DFT results

Formula	System	Theory	Substitution energy [eV]
ilmenite magnesium titanate	substitutional Sn on the Ti site ($\mathrm{Sn_{Ti}}$), 1-in-8 replacement	r2SCAN	4.98